First-principles data

| Formula | Symmetry | Case | Functional | Remark | Result |
|---|---|---|---|---|---|
| Hf₂IrAgSn₂ | R3m | uniaxial [11̄00] strain of -0.8% | DFT (LDA) | - | unit cell dimension a 4.430 Å; lattice constant c 21.79 Å; density ρ 11.97 g/cm³; mean NN distance 2.671 Å; smallest first-neighbour distance of tin 2.683 Å; longest Sn bond length in the first coordination shell 3.127 Å |
| HfZr₂Ni₃ | Amm2 | uniaxial [100] strain of +3.6% | DFT (PBEsol) | - | N(E) within ~0.4 eV of E_F 0.796 states/eV per atom |
| Li₃SiC₂ | Imm2 | - | DFT (PBE) | - | volume per atom 15.2 Å^3/atom |
| Pb2TiTaO6 | P4/mmm | +1.6% uniaxial strain along [110] | DFT (PBEsol) | doubtful | magnetic moment per atom 0.00 μB/atom |
| NbWReS₆ | - | free-standing 2D crystal | HSE06@PBE | - | calculated lowest direct band-gap energy E_dir 1.884 eV |
| CsH₂SbO₄ | P2₁ | (001) in-plane biaxial strain of -2.25% | revPBE | - | volume per atom 19.3 Å^3/atom |
| InGa₂N₃ | C222₁ | - | LAK | doubtful: it includes the strain energy of another functional's geometry | relative energy vs. I4̄m2 ordering -9.370 meV atom⁻¹ |
| Cd₃ZnTe₂Se₂ | Cmm2 | (010) in-plane biaxial strain of +0.5% | DFT (PBEsol) | - | CBM effective mass 0.04 m0 |
| GaTe (gallium telluride) | - | free-standing 2D crystal, in-plane uniaxial ε = +1.5%, ⊥ shortest lattice translation | DFT (r2SCAN) | - | calculated bandgap energy 1.72 eV |
| TiSiO₄ (titanium orthosilicate) | F4̄3m | - | PBE0 | - | calculated bandgap energy 6.53 eV |
| Sr₂ZrRuO₆ | C2/m | uniaxial [100] strain of +2% | DFT (PBEsol) | - | magnetic moment per atom 0.20 μB/atom |
| SnGe₆SeTe₆ | Cm | uniaxial [100] strain of +4.5% | DFT (PBE) | - | unit cell dimension a 8.034 Å; b-axis length 4.218 Å; lattice constant c 24.34 Å; density ρ 5.705 g/cm³; mean NN distance 2.804 Å; smallest first-neighbour distance of tellurium 2.818 Å |